Simulation summary

## N interstitial at the asymmetric Σ75 (3 -4 0)/(2 -11 10) grain boundary in fcc Cu (misorientation 52.2°), 90 sites prescreened with a machine-learned potential, this one at rank 30 from the most stable, 1.04 solute atoms per square nanometre
PBEsol results
remark: not checked against measurements
segregation energy from its most stable site in bulk Cu (negative if bound): -0.54 eV